DFT results

formula & symmetry & case & method & remark & result \\
\hline
Ba$_3$ScZr$_2$O$_9$ & P-3m1 & K-for-Ba substitution (site 2 of 2), 1/6 substitution & r²SCAN & - & a-axis lattice constant 5.934 Å; unit cell dimension c 7.273 Å; average nearest-neighbor distance at the 12-coordinate dopant site 2.994 Å; relative change in volume per atom -0.193 % \\
VAu$_3$ & P6$_3$/mmc & (10-10) facet, 9.9 Å thick & PBEsol+DMFT & not the ground state & largest persistent d-electron local moment in the paramagnet 3.160 μB; maximum instantaneous local moment of a d shell 3.358 μB \\
RhPd & - & (0001)-cut slab, thickness ≈ 9 Å, indexed as {0001} in the underlying hexagonal cell, Li substituted for the outermost Pd & PBEsol+SOC & - & calculated electronic band gap 0.00 eV \\
Ta$_2$BP & P6$_3$/mmc & (11-20) facet, 5.0 Å thick & GGA-PBEsol & - & E$_{surf}$ 3.34 J/m2 \\